Simulation summary

zinc telluride ZnTe (F-43m), sheared by +2.4% between the [110] and [001] axes
functional: DFT (PBEsol)
harmonic average of the effective mass of holes over crystal directions: 0.195 m0
strain energy per atom: 1.613 meV per atom
tangential stress: 0.775 GPa
measured: unstrained ZnTe (zincblende, F-43m): hole mass 0.6 m_e

CaSbAsO6 (P312)
functional: LMBJ
remark: doubtful
harmonic average of the effective mass of holes over crystal directions: 5.334 m0

Li2HgGeS2Se2 (Fmm2), +2% biaxial strain in the (001) plane
functional: DFT (LDA)
remark: doubtful
harmonic average of the effective mass of holes over crystal directions: 0.508 m0

M'-LuTaO4
functional: mBJ
remark: doubtful
harmonic average of the effective mass of holes over crystal directions: 2.598 m0

Cs2AgAuS2 (Ama2)
functional: DFT (r2SCAN)
remark: doubtful: the gap is so narrow that the bands may be inverted
harmonic average of the effective mass of holes over crystal directions: 0.193 m0

magnesium beryllium zinc sulfide MgBe2Zn2S5 (R3m), biaxially strained by -3% in the (10-10) plane
functional: GAM
harmonic average of the effective mass of holes over crystal directions: 0.639 m0
strain energy per atom: 15.69 meV per atom
mean in-plane normal stress in the tension-positive convention: -4.480 GPa

InSbSe3 (P3m1)
functional: rVV10
remark: doubtful
harmonic average of the effective mass of holes over crystal directions: 0.457 m0

Rb2I3BrF2 (Cmcm), Amm2 ordering, 50% unlike pairs
functional: SOGGA
harmonic average of the effective mass of holes over crystal directions: 1.345 m0

cadmium telluride CdTe (P4_2/mnm), sheared by +1.12% between the [001] and [110] axes
functional: DFT (PBEsol)
harmonic average of the effective mass of holes over crystal directions: 0.208 m0
strain energy per atom: 0.057 meV per atom
tangential stress: 0.119 GPa
measured: unstrained CdTe (F-43m): hole mass 0.63 m_e

C18H14O2S2 (P-1), at 4 GPa
functional: MGGAC
remark: doubtful
harmonic average of the effective mass of holes over crystal directions: 1.259 m0

indium scandium nitride InSc3N4 (R3m), biaxially strained by +1.2% in the (0001) plane
functional: DFT (r2SCAN)
harmonic average of the effective mass of holes over crystal directions: 0.650 m0
strain energy per atom: 3.337 meV per atom
mean in-plane normal stress in the tension-positive convention: 3.177 GPa

Sr4Ca2SnGeSe8 (C2/m), sheared by +3.6% between the [001] and [010] axes
functional: DFT (PBEsol)
remark: doubtful
harmonic average of the effective mass of holes over crystal directions: 0.749 m0